First-principles data

β-ZrF4(100) with one added ZrF4 unit, ligand transfer F* + AlCl(CH3)2 → CH3* + AlFCl(CH3), which hands CH3 to the added Zr atom (originally bonded to 6 F), 1.54 nm² cell
functional: r2SCAN+rVV10
Bader charge of the reacting F atom at the transition state: -0.76 e
Bader charge of the reacting Zr atom at the transition state: 2.75 e
Bader charge of the reacting Al atom at the transition state: 2.47 e
Bader charge of the reacting C atom at the transition state: -0.67 e